PbGeSi$_{14}$ (space group P$\bar{4}$2m) by MACE-MPA-0 (machine-learned potential) (remark: without LO-TO splitting) → top zone-centre optical mode 426 cm^-1